Simulation summary

We ran r2SCAN on monoclinic Sr3Ag2Sn4 in C2/m and found that its Bader volume averaged over Sr sites is 21.1 Å^3, its Bader volume averaged over Ag sites is 26.0 Å^3 and its Bader volume averaged over Sn sites is 36.8 Å^3.
When tetragonal GaCrTiO6 in P42nm is calculated with r2SCAN+U, the Bader volume averaged over Ga sites is 6.9 Å^3, the Bader volume averaged over Cr sites is 6.3 Å^3, the Bader volume averaged over Ti sites is 6.8 Å^3 and the Bader volume averaged over O sites is 11.5 Å^3.
We ran r2SCAN+rVV10 on monoclinic TlBrCl4 in C2/c and found that its Bader volume averaged over Tl sites is 17.8 Å^3, its Bader volume averaged over Br sites is 33.6 Å^3 and its Bader volume averaged over Cl sites is 30.6 Å^3.
We ran r2SCAN on BaPt2Ga2 in Fddd and found that its Bader volume averaged over Ba sites is 27.1 Å^3, its Bader volume averaged over Pt sites is 27.0 Å^3 and its Bader volume averaged over Ga sites is 17.2 Å^3.
We ran r2SCAN+rVV10 on CrTeS in P3m1 and found that its Bader volume averaged over Cr sites is 10.4 Å^3, its Bader volume averaged over Te sites is 31.3 Å^3 and its Bader volume averaged over S sites is 24.4 Å^3.
When tetragonal U2Rh2Sn in P4/mbm is calculated with r2SCAN, the Bader volume averaged over U sites is 20.4 Å^3, the Bader volume averaged over Rh sites is 20.3 Å^3 and the Bader volume averaged over Sn sites is 24.0 Å^3.
We ran r2SCAN+rVV10 on tetragonal RaGa2Po4 in I422 and found that its Bader volume averaged over Ra sites is 34.1 Å^3, its Bader volume averaged over Ga sites is 19.2 Å^3 and its Bader volume averaged over Po sites is 48.3 Å^3.
When BaAg6Zn2 in P4/mmm is calculated with r2SCAN, the Bader volume averaged over Ba sites is 27.2 Å^3, the Bader volume averaged over Ag sites is 20.0 Å^3 and the Bader volume averaged over Zn sites is 19.4 Å^3.
When chalcopyrite BeSiAs2 is calculated with r2SCAN, the Bader volume averaged over Be sites is 2.6 Å^3, the Bader volume averaged over Si sites is 13.1 Å^3 and the Bader volume averaged over As sites is 30.0 Å^3.
We ran r2SCAN on cubic Ti3Ir4Al8 in Fm-3m and found that its Bader volume averaged over Ti sites is 10.5 Å^3, its Bader volume averaged over Ir sites is 35.1 Å^3 and its Bader volume averaged over Al sites is 6.3 Å^3.
When Ti3WMo2B4 in Amm2 is calculated with r2SCAN, the Bader volume averaged over Ti sites is 9.3 Å^3, the Bader volume averaged over W sites is 15.0 Å^3, the Bader volume averaged over Mo sites is 14.7 Å^3 and the Bader volume averaged over B sites is 10.2 Å^3.
We ran r2SCAN on tetragonal La2BiNF in I-4m2 and found that its Bader volume averaged over La sites is 21.8 Å^3, its Bader volume averaged over Bi sites is 47.9 Å^3, its Bader volume averaged over N sites is 17.1 Å^3 and its Bader volume averaged over F sites is 11.5 Å^3.